Simulation summary

compound & symmetry & theory & bulk modulus [GPa] \\
\hline
NaLi5As2 & P3m1, No. 156 & DFT-PBEsol & 33 \\
Fe3Au & Pm-3m & AM05 & 185 \\
In2Ga3P5 & R3m & PET-OMat-S (machine-learned potential) & 66 \\
half-Heusler titanium cobalt antimonide & - & SevenNet-0 (machine-learned potential) & 112 \\